Q: What does PBEsol+DMFT give for MgNb2Ir2 (space group P4/mbm, #127)?
A: The largest long-lived d-shell local moment in the paramagnetic state is 0.133 μ_B and the max. instantaneous d moment is 1.741 μ_B.

Q: What does PBEsol+DMFT give for AlIrCo4 (space group F-43m, #216)?
A: The largest long-lived d-shell local moment in the paramagnetic state is 0.747 μ_B, the max. instantaneous d moment is 1.582 μ_B and the m*/m_band is 1.989.

Q: What does PBEsol+DMFT give for Co substituting for Fe in FeIr3 (space group Pm-3m) (1 in 8)?
A: The largest long-lived d-shell local moment in the paramagnetic state is 1.147 μ_B and the max. instantaneous d moment is 2.179 μ_B.

Task: estimate the PBEsol+DMFT result for the (100) face of Fe3Pt (space group I4/mmm, #139) (5.5 Å film).
Answer: largest long-lived d-shell local moment in the paramagnetic state 2.657 μ_B and max. instantaneous d moment 2.835 μ_B

Task: estimate the PBEsol+DMFT result for a neutral Sn-on-Mn antisite in MnB2SnO6 (space group R-3) (40-atom cell).
Answer: largest long-lived d-shell local moment in the paramagnetic state 4.870 μ_B and max. instantaneous d moment 4.883 μ_B

Q: What does PBEsol+DMFT give for the (0001) face of Ni3Ge2 (space group R-3m, #166) (12.2 Å film)?
A: The largest long-lived d-shell local moment in the paramagnetic state is 0.079 μ_B, the max. instantaneous d moment is 1.005 μ_B and the m*/m_band is 1.327.

Task: estimate the PBEsol+DMFT result for Li2NbF6 (space group P-31m, #162).
Answer: largest long-lived d-shell local moment in the paramagnetic state 0.941 μ_B and max. instantaneous d moment 1.330 μ_B

Task: estimate the PBEsol+DMFT result for a neutral Mo-on-Co antisite in TaMoRh3Co3 (space group P-6m2, #187) (24-atom cell).
Answer: largest long-lived d-shell local moment in the paramagnetic state 0.411 μ_B and max. instantaneous d moment 1.796 μ_B

Task: estimate the PBEsol+DMFT result for Mn substituting for Hf in rock-salt HfN (space group Fm-3m, #225) (3.7% Mn).
Answer: largest long-lived d-shell local moment in the paramagnetic state 4.546 μ_B and max. instantaneous d moment 4.600 μ_B

Q: What does PBEsol+DMFT give for YMn3Al3GaO12 (space group R-3, #148) (remark: not the ground state)?
A: The largest long-lived d-shell local moment in the paramagnetic state is 3.955 μ_B and the max. instantaneous d moment is 4.033 μ_B.

Q: What does PBEsol+DMFT give for the (11-20) face of TaMoN2 (space group P-3m1, #164) (4.3 Å film)?
A: The largest long-lived d-shell local moment in the paramagnetic state is 0.273 μ_B, the max. instantaneous d moment is 1.764 μ_B and the m*/m_band is 1.162.

Q: What does PBEsol+DMFT give for a neutral Mn vacancy (site 2 of 2) in K2Mn3S4 (space group P2/c) (36-atom cell) (remark: not the ground state)?
A: The largest long-lived d-shell local moment in the paramagnetic state is 4.674 μ_B and the max. instantaneous d moment is 4.712 μ_B.

Q: What does PBEsol+DMFT give for Nb2Ir2In (space group P4/mbm)?
A: The largest long-lived d-shell local moment in the paramagnetic state is 0.081 μ_B, the max. instantaneous d moment is 1.720 μ_B and the m*/m_band is 1.069.

Task: estimate the PBEsol+DMFT result for MoGe (space group P213, #198).
Answer: largest long-lived d-shell local moment in the paramagnetic state 0.158 μ_B, max. instantaneous d moment 1.772 μ_B and m*/m_band 1.145

Q: What does PBEsol+DMFT give for a slab cut parallel to the (111) plane of Pd2Ni6N (about 8 Å thick (on the ordered crystal's own axes))?
A: The largest long-lived d-shell local moment in the paramagnetic state is 0.457 μ_B, the max. instantaneous d moment is 1.071 μ_B and the m*/m_band is 2.201.

Q: What does PBEsol+DMFT give for Sc substituting for Zr in ZrNbCo4 (space group F-43m, #216) (1 in 4)?
A: The largest long-lived d-shell local moment in the paramagnetic state is 0.288 μ_B and the max. instantaneous d moment is 1.782 μ_B.

Task: estimate the PBEsol+DMFT result for Au substituting for Ni (next to 4 Fe, 4 Ni and 4 Pt) in MnFe2Pt2Ni5 (space group P4/mmm) (20% Au).
Answer: largest long-lived d-shell local moment in the paramagnetic state 3.384 μ_B and max. instantaneous d moment 3.571 μ_B

Q: What does PBEsol+DMFT give for the (100) surface of MnGa3 (space group P42/mnm) (6.2 Å film)?
A: The largest long-lived d-shell local moment in the paramagnetic state is 3.060 μ_B and the max. instantaneous d moment is 3.305 μ_B.

Task: estimate the PBEsol+DMFT result for Ca2CrTaO6 (space group C2/m, #12) (remark: not the ground state).
Answer: largest long-lived d-shell local moment in the paramagnetic state 2.891 μ_B and max. instantaneous d moment 3.039 μ_B

Q: What does PBEsol+DMFT give for Zr3Rh2AuAl3 (space group P-62m, #189)?
A: The largest long-lived d-shell local moment in the paramagnetic state is 0.050 μ_B, the max. instantaneous d moment is 1.220 μ_B and the m*/m_band is 1.028.

Task: estimate the PBEsol+DMFT result for VRhAs (space group Pnma, #62).
Answer: largest long-lived d-shell local moment in the paramagnetic state 1.083 μ_B, max. instantaneous d moment 2.163 μ_B and m*/m_band 2.408

Q: What does PBEsol+DMFT give for Ge substituting for Fe in FePt2Ni (space group P4/mmm, #123) (1 in 8)?
A: The largest long-lived d-shell local moment in the paramagnetic state is 2.869 μ_B and the max. instantaneous d moment is 3.021 μ_B.

Task: estimate the PBEsol+DMFT result for Ti2GaSi3 (space group Amm2).
Answer: largest long-lived d-shell local moment in the paramagnetic state 0.092 μ_B, max. instantaneous d moment 1.638 μ_B and m*/m_band 1.111

Q: What does PBEsol+DMFT give for Mg4Ta3MnN8 (space group R-3m, #166)?
A: The largest long-lived d-shell local moment in the paramagnetic state is 4.564 μ_B and the max. instantaneous d moment is 4.613 μ_B.